Computed values

monoclinic Ni2Cu8Au in C2/m, #12 by r²SCAN → reflectance at a wavelength of 450 nm 59 %, reflectance at a wavelength of 550 nm 64 %, reflectance at a wavelength of 633 nm 68 %, reflectance at a wavelength of 650 nm 68 %
rhombohedral CaAlC in R-3m, #166 by r2SCAN+rVV10 → reflectance at a wavelength of 450 nm 23 %, reflectance at a wavelength of 550 nm 21 %, reflectance at a wavelength of 633 nm 22 %, reflectance at a wavelength of 650 nm 22 %
cubic ScPdZn4 in F-43m, #216 by r²SCAN → reflectance at a wavelength of 450 nm 45 %, reflectance at a wavelength of 550 nm 59 %, reflectance at a wavelength of 633 nm 68 %, reflectance at a wavelength of 650 nm 68 %
monoclinic Ti2Pd6Pt in C2/m, #12 by r²SCAN → reflectance at a wavelength of 450 nm 68 %, reflectance at a wavelength of 550 nm 66 %, reflectance at a wavelength of 633 nm 60 %, reflectance at a wavelength of 650 nm 60 %